At the LAK level, AgNaS [Pnma] (remark: doubtful: it includes the strain energy of another functional's geometry) shows a ΔH_f of -0.69 eV per atom.
At the MACE-MPA-0+D3(BJ) (machine-learned potential) level, ordered AlAs0.8Sb0.2 [R3m] shows a ΔH_f of -0.34 eV per atom.
According to r2SCAN+rVV10, ordered Sc0.6In0.2Al0.2N [Cm] (remark: doubtful: it includes the strain energy of another functional's geometry) has a ΔH_f of -1.60 eV per atom.
At the PBE level, CoPtSi4 [R-3m] shows a ΔH_f of -0.46 eV per atom.